{"compound": "La3IrPd2Sn3", "space_group": "P-62m, No. 189", "system": "(10-10) facet, thickness t = 6.5 Å", "method": "DFT-PBEsol", "surface energy [J/m2]": 1.21}
{"compound": "L21 FeCo2Ga", "system": "Sn_Fe defect, substituted fraction x = 1/8", "method": "MS1", "remark": "doubtful: it includes the strain energy of another functional's geometry", "substitution energy [eV]": 1.36}
{"compound": "SrLaAgSe3", "space_group": "C2/m", "system": "Hf substituting for La, 1 in 6", "method": "DFT-r2SCAN", "substitution energy [eV]": 2.88}
{"compound": "TaMoSe3Te", "space_group": "Cm", "system": "sheet, 2 layers", "method": "HSE06+D3(BJ)", "remark": "doubtful", "calculated smallest direct gap [eV]": 0.339}
{"compound": "FeCl4", "space_group": "Cmmm", "system": "neutral Fe-on-Cl antisite (1-fold site), 30-atom cell, Cl-rich", "method": "r²SCAN+rVV10", "formation energy [eV]": 2.04}
{"compound": "HfCu8In3", "space_group": "P1", "system": "neutral Cu-on-In antisite (next to 12 Cu and 4 In), 36-atom cell", "method": "DFT-PBEsol", "density of states within about 0.4 eV of the Fermi level [states/eV per atom]": 0.254}
{"compound": "CdZn5S2Se4", "space_group": "P1, No. 1", "system": "As_Se defect (site 2 of 4), substituted fraction x = 1/8", "method": "WC", "calculated widest gap near the Fermi level [eV]": 0.910, "calculated gap between filled and empty levels [eV]": 0.000}
{"compound": "Al3NP2", "space_group": "P63mc, No. 186", "system": "neutral Al_P defect (site 2 of 2), 48-atom cell, μ_i = μ_i(pure element)", "method": "r²SCAN+D3(BJ)", "remark": "doubtful", "formation energy [eV]": 4.08}